Computed values

According to r2SCAN+D4, the (2 0 1) surface of orthorhombic BiSbS3 [Pnma] has a γ_surf of 0.33 J/m².
According to r2SCAN, cubic Au5Cd8 [I-43m] has a total magnetic moment per atom of 0.00 μ_B/atom.
At the rev-vdW-DF2 level, monoclinic InSbS [C2/m] shows a density of 5.05 g/cc and a formation energy ΔEcp relative to the most competing phases of 54 meV atom⁻¹.
According to r2SCAN+rVV10, the (2 0 1) surface of tetragonal LaPdSb2 [P4/nmm] has a work function Φ of 4.14 eV.
According to r2SCAN, tetragonal YPt4In4 [P42/nmc] has a formation energy per atom of -0.59 eV atom⁻¹.
According to r2SCAN+rVV10, ZrSnO4 [Cmmm] has an energy separation to the next conduction band at the CBM of 2.13 eV, a minimum splitting between the top two valence bands near the VBM of 0.58 eV, a lowest hole effective mass in any crystal direction of 1.71 m₀, a highest hole effective mass in any crystal direction of 1.99 m₀, an absolute VBM offset between spin channels of 0.00 eV and an energy separation to the next band at the valence band maximum of 0.69 eV.
As measured, SnWO4 (Pnna) has a band gap of 1.7 eV (α, orthorhombic). At the QSGW level, α-tin tungstate shows a calculated bandgap of 2.96 eV.
According to r2SCAN, triclinic ZrTi2O6 [P1] has an ε∞ (r2SCAN) of 5.91.
At the r2SCAN+rVV10 level, triclinic Hg7Cd8RuTe8S8 [P1] shows a total magnetic moment per atom of 0.00 μ_B/atom.
According to r2SCAN, a neutral V_Fe center in orthorhombic Fe2Pd3 [Cmcm] (Fe-rich) has an energy of formation of 1.24 eV.
At the r2SCAN level, the (30-31) surface of TiReB [P-62m] shows a γ_surf of 2.97 J/m².
According to r2SCAN, a neutral V_Br center in orthorhombic HgZnAsBr [Pmma] (Br-rich) has an energy of formation of 2.95 eV.
According to r2SCAN, La7InNb24O72 [P1] has a total magnetic moment per atom of 0.00 μ_B/atom.
At the r2SCAN level, the (2 1 1) surface of cubic CuPt5S8 [F-43m] (remark: perhaps lowered by a distortion) shows a γ_surf of 0.76 J/m².
According to r2SCAN, orthorhombic Gd2ZrO5 [Pnma] has a bulk modulus B0 of 157 GPa.
According to r2SCAN, Pd4AuB [C2/m] has a total magnetic moment per atom of 0.00 μ_B/atom.